Simulation summary

the transition state of the gas-phase ligand exchange MoO2Br2 + SiH3N(CH3)2 → MoO2(N(CH3)2)Br + SiH3Br (singlet path) was studied in ωB97X-D3(BJ), where its d(Mo–Br) of the breaking bond equals 2.88 Å, its Mayer bond order of the breaking Mo–Br bond equals 0.40, its d(Si–N) of the breaking bond equals 2.32 Å, its Mayer bond order of the breaking Si–N bond equals 0.29, its d(Mo–N) of the forming bond equals 2.02 Å and its Mayer bond index for the forming Mo-N bond equals 0.75. a free-standing (101) film of 5 cation layers cut from tetragonal (P42/nmc) ZrO2 (indexed on a 3.6 × 3.6 × 5.2 Å cell, with 3 H2O taken up on each face per 45 Å² cell) was studied in r²SCAN+rVV10 (remark: not checked against measurements), where its distance between cation planes 1 and 2, counting inward from the surface (average of top and bottom faces) equals 3.027 Å and its distance between cation planes 2 and 3, counting inward from the surface (average of top and bottom faces) equals 2.979 Å. the ligand redistribution MoOCl$_{4}$(g) + AlI$_{3}$(g) → MoOCl$_{3}$I(g) + AlClI$_{2}$(g) was studied in transition-state theory with Eckart tunneling on r²SCAN-D4//ωB97X-D3(BJ) (remark: not checked against measurements; part of the path wasn't followed, so the barrier may be higher; overstated, as the saddle lies below the reactants), where its log10(k$_{∞}$/cm³ molecule⁻¹ s⁻¹) at 100 °C equals -11.2, its log10(k$_{∞}$/cm³ molecule⁻¹ s⁻¹) at 200 °C equals -12.2, its log10(k$_{∞}$/cm³ molecule⁻¹ s⁻¹) at 300 °C equals -12.8 and its log10(k$_{∞}$/cm³ molecule⁻¹ s⁻¹) at 400 °C equals -13.2. BMe3 adsorbed on bare CoSi2(111), ending in a Si-Co-Si trilayer (undissociated, 0.91 molecules/nm²) was studied in rev-vdW-DF2 (remark: not checked against measurements), where its adsorption energy (negative if bound) equals -0.37 eV. An O atom (bonded to 4 In at 2.05 to 2.52 Å) in amorphous InGaZnO$_{4}$ with a low mass density of 4.75 g cm⁻³ (defect-free, melt-quenched sample 1) was studied in r²SCAN (remark: such values missed their lab check; a learned potential made the glass; the sign means little, as η is near 1), where its ¹⁷O NMR quadrupolar coupling parameter C_Q equals -1.96 MHz and its electric field gradient asymmetry parameter equals 0.95. Within scalar-relativistic r²SCAN, the isolated neutral Li–Cu diatomic system (unrestricted formalism, lowest electronic state obtained) is found to have a N↑ − N↓ at 0.7 Å separation of 0.00, a N↑ − N↓ at 0.8 Å separation of 0.00, a N↑ − N↓ at 0.9 Å separation of 0.00, a N↑ − N↓ at 1 Å separation of 0.00, a N↑ − N↓ at 1.1 Å separation of 0.00 and a N↑ − N↓ at 1.2 Å separation of 0.00. Within r²SCAN+rVV10, SiMe2(NMe2)2 adsorbed on hydroxylated monoclinic HfO2(-111), with 2.3 terminal OH and 2.3 bridging OH per nm² (coverage 0.76 per nm², intact) (remark: not checked against measurements) is found to have an adsorption energy (negative if bound) of -1.40 eV. B1-phase GaN with Y occupying 16.7% of cation sites (stress-free, Ga$_{40}$Y$_{8}$N$_{48}$ SQS supercell, one configuration) was studied in r²SCAN+rVV10, where its mean Ga charge state from Bader partitioning, positive for electron loss equals 1.66 e, its mean Y charge state from Bader partitioning, positive for electron loss equals 2.04 e and its mean N charge state from Bader partitioning, positive for electron loss equals -1.72 e. Be$_{\mathrm{C}}$ in 4H-CSi (space group P6$_{3}$mc) (4H phase, carbon k position, q = -2, 1×10²⁶ defects/m³, orientation-averaged, no scattering by free electrons or holes) was studied in PBEsol (partly with r²SCAN force constants) + T-matrix and Boltzmann transport (remark: the same calculation in r2SCAN missed its lab check on dopants that give free carriers; the defect's scattering is probably a little low; the change in the bonds probably reaches beyond the atoms calculated), where its phonon thermal conductivity at room temperature with mean free paths limited to 20 nm by boundary scattering equals 24.5 W/mK, its phonon thermal conductivity at room temperature with mean free paths limited to 100 nm by boundary scattering equals 55.2 W/mK and its phonon thermal conductivity at room temperature with mean free paths limited to 1000 nm by boundary scattering equals 121 W/mK. A surface Al atom (bonded to 3 O, and to Cl of the adsorbate; 0.6 Å above the adsorbate-free surface's top heavy atom) beside reacted HCl (split into Cl (on Al) and H (on O)) on bare, unpassivated (0001) surface of the α polymorph of Al$_{2}$O$_{3}$ (coverage 0.73 × 10¹⁴ cm⁻²) was studied in r²SCAN on r²SCAN+rVV10 geometries (remark: other products may be lower), where its ground-state q$_{Bader}$(Al) equals 2.47 e and its Bader charge on Al in the core-hole state, including the charge of the hole equals 2.88 e. Within HSE06 on r²SCAN geometries, a Ga atom (bonded to 4 O; 3.89 Å from the defect) at an O vacancy holding one H (charge +1; as H on metal; the missing O was bonded to 4 In; nearest metals In at 2.0 Å, In at 2.3 Å, In at 2.5 Å, In at 2.7 Å and In at 3.6 Å) in amorphous oxide with a metal composition of In:Ga:Zn = 2:1:1 (remark: such values missed their lab check; a learned potential made the glass) is found to have a ⁷¹Ga quadrupolar coupling constant C_Q of 21.7 MHz. Within LAK on r²SCAN geometries, an O atom (bonded to 3 Ga; 3.01 Å from the defect) at interstitial H (charge -1; as a hydroxyl; nearest metals Ga at 2.5 Å, Ga at 2.6 Å, Ga at 2.6 Å, Ga at 2.7 Å and Ga at 3.0 Å) in amorphous Ga2O3 (remark: such values missed their lab check; a learned potential made the glass; metals trap two of the electrons, and in HSE06 such forms are almost never as stable as charge +1) is found to have a ¹⁷O NMR quadrupolar coupling parameter C_Q of 6.59 MHz. a short-circuited Pt(001)/PbTiO$_{3}$(001)/Pt(001) capacitor with a tetragonal P4mm film (17 cation planes thick, ending in PbO, fcc Pt strained to fit the film, single domain, with Ba in place of all the outermost cations at its top interface, polarized toward the top interface) was studied in PBEsol with a finer k-mesh on r²SCAN+rVV10 geometries (remark: the same calculation in HSE06 missed its lab check; carriers spilled into the film in r2SCAN+rVV10, so barriers and fields reflect a pinned band edge, not the interface), where its electron Schottky barrier height with polarization pointing away from the interface equals 1.02 eV, its Φ$_{n}$ (P pointing toward the interface) equals -0.08 eV, its p-type SBH (polarization away from the interface) equals 0.62 eV and its hole barrier Φ$_{h}$ at the interface with positive bound polarization charge equals 1.72 eV. thermal Rh ALD on Rh(111) (Rh(acac)3 + N$_{2}$H$_{4}$) (doses: 10 Pa for 2 s then 100 Pa for 10 s, with 5 s purges, acac: acetylacetonate) was studied in a mean-field microkinetic model on optB88-vdW//rev-vdW-DF2 (worse than guessing on published processes) (remark: this model missed its lab check; the model has no sink for the precursor's carbon, so any that stays limits growth), where its ALD window start temperature (temperature scan 50 to 400 °C) equals 225 °C. Within harmonic transition-state theory on optB88-vdW//rev-vdW-DF2, the reaction CCCC* → 2 C2* on Ru/Si-terminated CsCl-type RuSi(110) (remark: the same calculation in rev-vdW-DF2 missed its lab check on barriers) is found to have a log10 k$_{b}$ (s⁻¹ per site, unit coverages) at 300 °C of 4.7. Within PBEsol + non-self-consistent spin-orbit coupling on rescaled r²SCAN geometries, an isolated 0.67 nm thick (110) slab of W (space group Im-3m) (slab of 3 atomic layers, ordered Cl adlayer (7 atoms/nm²) on the top surface, 300 K, transport along [1-1-1]) (remark: not checked against measurements; the adsorbed atoms are so close that they probably repel and overlap) is found to have a G$_{ball}$/W of 8.29 G₀/nm, a ballistic conductance per unit area of 0.960 ×10¹⁵ S/m², a bulk-normalized ballistic conductance per area of 1.10, a conductivity relative to bulk at the same constant relaxation time of 0.630 and a fraction of the adsorbate-free film's ballistic conductance along the same lattice direction of 0.702. An In atom (with a share of the trapped electrons; neighbours O at 2.10, 2.15, 2.21 and 2.53 Å; nearest metal In at 2.83 Å; 4.74 Å from the defect) at interstitial H (charge -1; as a hydroxyl; nearest metals Ga at 2.4 Å, In at 2.6 Å, In at 2.7 Å, In at 3.2 Å and In at 3.2 Å) in amorphous oxide with a metal composition of In:Ga:Zn = 2:2:1 was studied in LAK on r²SCAN geometries (remark: such values missed their lab check, which had only other elements; a learned potential made the glass; metals trap two of the electrons, and in HSE06 such forms are almost never as stable as charge +1; includes a lasting rearrangement of the glass), where its indium-115 quadrupolar coupling C_Q equals -302 MHz and its electric field gradient asymmetry parameter equals 0.12. the gas-phase reaction SiBr4 + H2S → SiBr3(SH) + HBr was studied in transition-state theory on CCSD(T)//PBE0-D3(BJ) (remark: not checked against measurements; the barrier from the reactants' complex may be much higher), where its common logarithm of the pseudo-unimolecular rate constant in s⁻¹ at 200 °C with the co-reactant at 100 Pa equals -14.0, its common logarithm of the pseudo-unimolecular rate constant in s⁻¹ at 300 °C with the co-reactant at 100 Pa equals -11.0 and its common logarithm of the pseudo-unimolecular rate constant in s⁻¹ at 400 °C with the co-reactant at 100 Pa equals -8.9. Within LDA, polar orthorhombic (Pca21) Hf0.5Zr0.5O2 with Al on 6.25% of the cation sites, Ce on 3.12% of the cation sites and compensating vacancies on 1.56% of the O sites (stress-free, one quasi-random Zr15Hf14Al2CeO63 cell) (remark: not checked against measurements) is found to have an a-axis lattice constant of 5.191 Å, a b-axis lattice parameter of 4.991 Å and a unit-cell dimension along the c axis of 5.003 Å. Within LDA on r²SCAN geometries, slip along [100] on the (010) plane of NbP (space group I4$_{1}$md) (cut between adjacent atomic planes with a spacing of 1.67 Å) (remark: not checked against measurements) is found to have a γ$_{us}$ (normal and lateral relaxation) of 2350 mJ/m². A suspended 0.98 nm diameter [111]-oriented nanowire of Ag (space group Fm-3m) (31 atoms in one repeat length) was studied in PBEsol on rescaled r²SCAN geometries (remark: this method missed its lab check on elements' work functions), where its Φ equals 4.17 eV. Within RPBE//rev-vdW-DF2, cyclo[CCCHCHCHCH]_ad → CCHCHCHCHC_ad on the (10-11) surface of Ru is found to have a forward activation barrier from the adsorbed reactant of 1.31 eV. the aq. reaction producing H$_{2}$O + GeH$_{2}$(OH)(OSnH$_{3}$) from H$_{2}$O$_{2}$ + GeH$_{2}$(OH)(SnH$_{3}$) (non-ionized species at 1 mol·L⁻¹ in pure water, solvent not modeled explicitly) was studied in LC-ωPBE-D3(BJ)/SMD//B3LYP-D4 (remark: checked against only a few measurements), where its free-energy change ΔG from reactants to products at 25 °C equals -359.0 kJ/mol. Within r²SCAN, a Zn atom (bonded to 4 O; 3.37 Å from the defect) at an O vacancy (charge 0; the missing O was bonded to 1 Ga and 2 Zn; nearest metals Ga at 1.5 Å, Zn at 1.7 Å, Zn at 1.7 Å, Zn at 3.4 Å and Zn at 3.4 Å) in amorphous oxide with a metal composition of In:Ga:Zn = 1:1:4 (remark: not checked against measurements; a learned potential made the glass; with the core hole its sign may differ) is found to have a ΔE$_{B}$(Zn 1s, initial state) with respect to the pristine-film Zn average of 0.44 eV and an initial-state Zn 1s core-level binding energy shift relative to the same atom in the defect-free structure of -0.07 eV.